Computed values

| formula | system | method | remark | result |
|---|---|---|---|---|
| SiO₂(101) (α-cristobalite, 4.9 single silanols/nm²) | band of the antisymmetric C-H stretch of CH3 bonded to N (the higher in wavenumber of 2 such; 5 modes per cell) at the reacting site after the step O-H* + Mo(NMe2)4 → O-Mo(NMe2)3* + HNMe2, 1.6 nm² cell | r2SCAN+rVV10 | the product may have lower forms | mean length of the bonds involved in the stretch 1.092 Å; bond-parallel Cartesian force constant k∥ between the two bonded atoms 30.0 eV/Å² |
| hydroxylated m-HfO₂(-111) surface (OH coverage: 2.3 nm⁻² terminal, 2.3 nm⁻² bridging) | band of the Hf-O stretch of O bonded to Hf and Mo (mixed with the Mo-O stretch of O bonded to three Hf and Mo; the higher in wavenumber of 2 such; one mode per cell) at the reacting site after the step O-MoO2Cl* + H2O → O-MoO2(OH)* + HCl (earlier: MoO2Cl2 binds at O-H and loses Cl as HCl), 1.3 nm² cell | PBEsol | the product may have lower forms | mean length of the bonds involved in the stretch 2.189 Å |
| otherwise H-covered Si(110) | band of the Si-H stretch of SiH bonded to three Si (4 modes per cell) at the reacting site after the step SiCl4(g) → SiCl3* + Cl* (at two bonded surface atoms (bare Si and bare Si)), 1.3 nm² cell | PBEsol | the product may have lower forms | mean length of the bonds involved in the stretch 1.503 Å |
| (0001) face of beta-Si₃N₄ carrying 6.0 NH₂ sites and 6.0 NH sites per nm² | band of the antisymmetric N-H stretch of NH2 bonded to Hf (2 modes per cell) at the reacting site after the step N-Hf(NH2)(NEtMe)2* + NH3 → N-Hf(NH2)2(NEtMe)* + HNEtMe (earlier: Hf(NEtMe)4 binds at N-H and loses NEtMe as HNEtMe, then NH3 replaces the grafted group's NEtMe with NH2, releasing HNEtMe), 1.5 nm² cell | r2SCAN+rVV10 | the product may have lower forms | mean length of the bonds involved in the stretch 1.012 Å; bond-parallel Cartesian force constant k∥ between the two bonded atoms 41.7 eV/Å² |
| amorphous InGaZnO4 with 6.9 OH per nm² | band of the Ga-O stretch of OH bonded to two Ga (the higher in wavenumber of 2 such; one mode per cell) at the reacting site after the step O-GaMe2* + H2O → O-GaMe(OH)* + CH4 (earlier: GaMe3 binds at O-H and loses Me as CH4), 1.2 nm² cell | rev-vdW-DF2 | one small patch, and a learned potential made the glass; the product may have lower forms | mean length of the bonds involved in the stretch 1.929 Å |
| bare (0001)-oriented Ru | band of the C-H stretch of CH bonded to two C and two Ru (one mode per cell) at the reacting site before the step C5H5* → C5H4* + H* (earlier: Cp is adsorbed alone), 1.0 nm² cell | rev-vdW-DF2 | - | mean length of the bonds involved in the stretch 1.097 Å |